First-principles data

At the DFT (r2SCAN) level, MgTiB4 [P6/mmm, #191] shows a D_calc of 3.53 g/cm³, a cohesive energy of 5.81 eV atom⁻¹ and a N(EF) of 0.131 per eV per atom.
At the hybrid DFT (HSE06) level, SrMgHF3 [Cmc21, #36] shows a ΔEf of -2.99 eV atom⁻¹.